Computed values

| crystal | space group | method | remark | direct-transition absorption onset at α = 1 × 10⁴ cm⁻¹ [eV] | calculated absorption edge offset above Eg [eV] | direct-transition absorption onset at α = 10 × 10⁴ cm⁻¹ [eV] | direct optical absorption coefficient α at λ = 589 nm [per μm] | ideal PCE at 0.5 μm absorber thickness (direct transitions only) [%] |
|---|---|---|---|---|---|---|---|---|
| K₂Ca₃Si₃O₁₀ | P1̄, No. 2 | r²SCAN shifted to the HSE06 gap | - | 6.87 | 1.01 | 7.81 | 0.00 | 0.0 |
| Cs₂TaSBr₅ | I4mm, No. 107 | r²SCAN+rVV10 shifted to the HSE06 gap | - | 3.30 | 0.48 | 3.82 | 0.00 | 2.4 |
| ZnSO4 | Pnma | r²SCAN shifted to the HSE06 gap | - | 7.64 | 1.41 | 8.24 | 0.00 | 0.0 |
| ZnFeAlO4 | Imma | r²SCAN+U shifted to the HSE06 gap | - | 3.43 | 0.42 | 4.66 | 0.00 | 1.1 |
| F-type Sm₂Si₂O₇ | - | r²SCAN shifted to the HSE06 gap | 4f levels left out | 7.23 | 0.34 | 7.64 | 0.00 | 0.0 |
| Na₃CdSbSe₄ | P2₁/c, No. 14 | r²SCAN+rVV10 shifted to the HSE06 gap | - | 2.81 | 0.23 | 2.91 | 0.00 | 6.2 |
| Cs₂Rb₃TlBr₆ | C2/m, No. 12 | r²SCAN+rVV10 shifted to the HSE06 gap | - | 4.83 | 0.05 | 5.35 | 0.00 | 0.0 |
| GeF₂ | P2₁2₁2₁, No. 19 | r²SCAN+rVV10 shifted to the HSE06 gap | - | 5.64 | 0.45 | 5.91 | 0.00 | 0.0 |
| CaAsO₂I | P2₁/m, No. 11 | r²SCAN shifted to the HSE06 gap+SOC | - | 4.24 | 0.66 | 4.48 | 0.00 | 0.0 |
| ordered In₀.₂₅Ga₀.₂₅Al₀.₅Cl₂ | P3̄m1, No. 164 | r²SCAN+rVV10 shifted to the HSE06 gap | - | 5.03 | 0.32 | 5.51 | 0.00 | 0.0 |
| Hf₂ON₂ | P1, No. 1 | r²SCAN shifted to the HSE06 gap | - | 3.67 | 0.59 | 4.23 | 0.00 | 1.1 |
| KHSi2O5 | Pnma | r²SCAN shifted to the HSE06 gap | - | 7.31 | 0.36 | 8.73 | 0.00 | 0.0 |